- In2BNP2 [Cm], -2.25% uniaxial strain along [001], other dimensions held: HSE06 hybrid DFT calculated smallest valence-to-conduction band gap at the same k-point 0.790 eV, E_strain 5.075 meV per atom, applied uniaxial stress (σ > 0 for tension) -4.309 GPa
- Ga2AlPAs2 [P3m1], +0.75% biaxial strain in the (0001) plane: r2SCAN meta-GGA calculated smallest valence-to-conduction band gap at the same k-point 1.468 eV
- ScAlN2 [C2/m], +2% uniaxial strain along [100]: LAK calculated smallest valence-to-conduction band gap at the same k-point 2.253 eV
- Ba3Ga2O6 [I4/mmm], on the lattice of Sr3Ga2O6: GW (G0W0@r2SCAN) calculated smallest valence-to-conduction band gap at the same k-point 3.347 eV
- Rb2LiRhBr6 [P-3m1], +1% uniaxial strain along [11-20]: DD-r2SCANH calculated smallest valence-to-conduction band gap at the same k-point 4.336 eV
- cubic boron monoarsenide [F-43m], +1.5% uniaxial strain along [001]: HSE06 hybrid DFT calculated smallest valence-to-conduction band gap at the same k-point 4.007 eV, E_strain 2.555 meV per atom, applied uniaxial stress (σ > 0 for tension) 4.036 GPa; vs measured: unstrained BAs (F-43m): smallest direct gap = 4.12 eV (298 K, ellipsometry)
- Hg2Cd2SeTe3 [Fmm2]: r2SCAN meta-GGA calculated smallest valence-to-conduction band gap at the same k-point 0.204 eV
- Zr2N2Se [P63/mmc], at 4 GPa: HSE06 hybrid DFT calculated smallest valence-to-conduction band gap at the same k-point 2.505 eV
- InGa4P4Sb [R3m], +4.5% shear strain between [11-20] and [1-100]: HSE06 hybrid DFT calculated smallest valence-to-conduction band gap at the same k-point 0.377 eV, E_strain 7.211 meV per atom, τ_shear 2.240 GPa
- Ag2Al2Se3Te [C2], -1% biaxial strain in the (001) plane: r2SCAN meta-GGA calculated smallest valence-to-conduction band gap at the same k-point 1.740 eV
- MgZn5CdTe7 [Cm]: HSE06 hybrid DFT calculated smallest valence-to-conduction band gap at the same k-point 2.147 eV
- MgCuP [F-43m]: r2SCAN meta-GGA calculated smallest valence-to-conduction band gap at the same k-point 1.288 eV